Task: estimate the optB86b-vdW result for a freestanding sheet of Sn2SeTe (P2_1/m) (layer count 1).
Answer: CBM depth below vacuum 3.46 eV

Task: estimate the rSCAN result for AsP (Cmc2_1) (remark: doubtful: it includes the strain energy of another functional's geometry).
Answer: mixing enthalpy (reference states: P and As, both in space group Cmce) 44.85 meV per atom

Q: What does DFT (PBEsol) give for Si_Al in B1 AlN (1/27 substitution) (remark: doubtful)?
A: The net spin magnetization integrated over the cell is 0.481 μB and the largest local spin magnetic moment μ_spin is 0.102 μB.

Q: What does DFT-LDA give for a (001) slab of ScN (about 11 Å thick, with aluminum in place of the outermost scandium) (remark: doubtful: the gap is so narrow that the bands may be crossed or inverted)?
A: The calculated band-gap energy is 0.03 eV.

Task: estimate the DFT (PBE) result for the MnBi (10-10) surface (P6_3/mmc) (film thickness 3.7 Å).
Answer: work function φ 4.15 eV

Task: estimate the DFT-LDA result for Mg2Zn2SnSiO8 (Imm2).
Answer: calculated band-gap energy 1.69 eV

Q: What does PBE+D3(BJ) give for P_Se in ZrSe2 (P-3m1) (+0.75% biaxial strain in the (0001) plane, 1/18 doping) (remark: doubtful)?
A: The substitution energy is 1.72 eV.

Q: What does DFT (PBE) give for the CsRbF2 (11-20) surface (R-3m) (film thickness 8.4 Å)?
A: The average nearest-neighbor distance is 2.755 Å, the height difference between the highest and lowest nuclei in the film is 6.450 Å and the minimum atomic pair distance r_min is 2.707 Å.

Q: What does DFT (PBE) give for Si_P in Li4Zn4As3P (P-43m) (1/4 substitution)?
A: The calculated largest gap near EF is 0.730 eV and the calculated energy of the lowest unoccupied state relative to the highest occupied state is 0.000 eV.

Task: estimate the r2SCAN meta-GGA result for a freestanding sheet of CdCl2 (R-3m) (number of layers: 2).
Answer: CBM depth below vacuum 4.01 eV

Q: What does DFT (PBEsol) give for the SrCl2 (010) surface (Pnnm) (film thickness 10.0 Å)?
A: The average nearest-neighbor distance is 2.823 Å, the height difference between the highest and lowest nuclei in the film is 8.957 Å and the minimum atomic pair distance r_min is 2.790 Å.

Q: What does DFT (PBEsol) give for the (110) surface of Li2AgIn (F-43m) (6.9 Å film)?
A: The mean density of states in a window of roughly ±0.2 eV centred on EF is 0.441 states/eV per atom.